Calculated properties

| formula | symmetry | case | theory | remark | result |
|---|---|---|---|---|---|
| MgHfNbC | P2/m, No. 10 | (1,1) superlattice | r²SCAN | - | density 7.530 g/cm³; mean distance to the nearest neighbour 2.434 Å; lattice constant a 5.474 Å; lattice constant b 3.230 Å; lattice constant c 7.988 Å; β of the conventional cell 106.1 ° |
| Zr6MnInBi | P-6, No. 174 | - | LDA | doubtful: it includes the strain energy of another functional's geometry | formation energy -0.27 eV per atom |